When PdAg2Cl6 (Pnnm, orthorhombic) is calculated with r²SCAN, the volume is 23.0 Å³/atom.